compound  symmetry  system  theory  remark  result  experimental value
Rh2O3  R-3c  (0001) surface, 9.4 Å film  RPBE  doubtful: it includes the strain energy of another functional's geometry  specific surface energy 0.92 J/m²  -
niobium disulfide (NbS₂)  #136  -  vdW-DF-C09  -  DOS near EF (about ±0.2 eV) 0.497 states/eV per atom  -
W2MoSi6  C2/m  As substituting for Si (next to 3 Mo, 5 Si and 2 W), 1 in 18  PBEsol  doubtful: it includes the strain energy of another functional's geometry  substitutional energy 1.21 eV  -
SrHg(110) slab  #221  11.4 Å film  PBE  -  mean NN distance 3.391 Å; slab thickness between the outermost nuclei 8.539 Å; minimum atomic pair distance r_min 3.375 Å  -
MgPt₂Al(001) slab  #4  14.9 Å film  PBEsol  -  specific surface energy 1.31 J/m²  -
Ag₃Cu₂AuIn₂  #25  -  r2SCAN+rVV10  -  calculated band gap Eg 0.00 eV  -
ScAlN₂  #166  -  PBEsol  -  unit-cell parameter a 3.033 Å; c lattice constant 14.70 Å; density 4.252 g/cm3; mean NN distance 2.111 Å; minimum atomic pair distance r_min 2.084 Å  -
Sc₂BC₂  #69  -  r2SCAN  -  calculated band gap Eg 0.00 eV  -
TiRu2IrO8  Cmm2  neutral O vacancy (site 3 of 4), 24-atom cell, from the pure elements  LDA  -  E_f 4.28 eV  -
Al₃Ni₂(101̄1) slab  #166  9.5 Å film  PBEsol  -  specific surface energy 1.60 J/m²  -
PbSnSeTe  R3m  -  PBEsol  -  average volume per atom 29.5 Å^3/atom  -
rock-salt HfC  Fm-3m  (110) surface, 4.9 Å film  r2SCAN  -  electron work function 3.66 eV  HfC (Fm-3m): work function = 3.4 eV
CaMg₃H₈  #71  neutral magnesium vacancy (VMg) (site 2 of 2), 24-atom cell  HSEsol  -  calculated widest band gap in the vicinity of the Fermi level 2.895 eV; calculated HOMO-LUMO gap 2.895 eV  -
PtCu₂Al₂(001) slab  #12  17.8 Å film  PBE  -  specific surface energy 1.45 J/m²  -
HfVTe₄  #10  isolated sheet, 1 layer  LDA  -  net spin moment 0.22 Bohr magnetons per atom  -
InBi  P4/nmm  (100) surface, 12.4 Å film  SevenNet-l3i5 (machine-learned potential)  -  specific surface energy 0.31 J/m²  -
InGaSeTe  -  neutral selenium antisite on the tellurium site (SeTe) in a sheet, 36-atom cell  BLYP  doubtful  valence band maximum below the vacuum level 4.76 eV  -
In₂PAs(112̄0) slab  #160  8.6 Å film  HSE06  -  calculated minimum direct energy gap 1.632 eV  -
SnSb2Te4  R-3m  sheet, 1 layer  r2SCAN+rVV10  -  calculated minimum direct energy gap 0.874 eV  -
ZrTiSi₂  -  (100) slab, about 8 Å thick (on the ordered crystal's own axes), with Nb for the outermost Ti  WC  -  electron work function 3.92 eV  -
TiVO4  Pmn21  (100) surface, 5.6 Å film  PBE+U  doubtful: the result may owe much to the strain of another method's geometry  EA 4.52 eV  -
Te₂Se(100) slab  #5  10.8 Å film  PBE+D3  -  specific surface energy 0.33 J/m²  -
LaPd₂Sb₂(100) slab  #129  9.3 Å film  r2SCAN  -  specific surface energy 0.79 J/m²  -
ZnAg₃(0001) slab  #194  6.9 Å film  PBEsol  doubtful  DOS near EF (about ±0.2 eV) 0.308 states/eV per atom  -
Sn₂SiGeO₈  #71  -  HSEsol  -  calculated band gap Eg 3.27 eV  -
Hf₅S₉Se  #156  neutral sulfur vacancy (VS) (site 8 of 9), 45-atom cell, from the pure elements  MACE-MPA-0+D3(BJ) (machine-learned potential)  -  E_f 3.65 eV  -
Hf₂Ta₂WC₅  #44  -  RPBE  doubtful: it includes the strain energy of another functional's geometry  mixing energy relative to Ta₄WC₅ and Hf₄WC₅ in the Immm structure -14.99 meV atom⁻¹  -
Hf₂Zr₂C₃N  #166  -  r2SCAN  -  DOS near EF (about ±0.4 eV) 0.145 states/eV per atom  -
WGeSi  C2/m  -  PBEsol  -  E_f -0.22 eV per atom  -
InAlP₂(100) slab  #31  8.0 Å film  PBE  -  valence band maximum below the vacuum level 5.64 eV  -
IrCu₅Al₆  #47  neutral copper vacancy (VCu) (next to 8 Al, 5 Cu and 1 Ir), 24-atom cell  r2SCAN  -  mean radial shift ⟨Δr⟩ of the defect's first neighbours (negative if inward) -0.045 Å; maximum change in position of a host atom 0.164 Å  -
HAlSO  -  isolated sheet  r2SCAN+D3(BJ)-ATM  doubtful: the cell and its end members may not have kept one structure  ΔE_mix vs. isostructural 2D HAlO₂ and 2D HAlS₂ -16.22 meV atom⁻¹  -